Calculated properties

Within LAK, MgCdSSe in R3m is found to have a computed smallest direct gap of 2.646 eV.